First-principles data

At the PET-OMat-S (machine-learned potential) level, MoWN2 in P-3m1 (biaxially strained by +2.4% in the (0001) plane, cell otherwise fixed) shows an E(ε) − E(0) of 26.91 meV per atom and an average in-plane normal stress (+ tensile, − compressive) of 16.61 GPa.
According to PBEsol, Al3As2P in P3m1 has a calculated Eg^dir of 2.100 eV.